First-principles data

Q: What does HSE06+D3 give for Cu1 Ga1 I2 (No. 164)?
A: The theoretical band gap is 2.04 eV.